Simulation summary

Formula	System	Method	Largest harmonic wavenumber [cm-1]
aqueous [Ni(C10H8N2)(H2O)4]²⁺	octahedral, triplet, ligand bound by 2 ring N; ligand, in any protonation state: 2,2′-bipyridine	B3LYP-D4/C-PCM with no outer waters	3826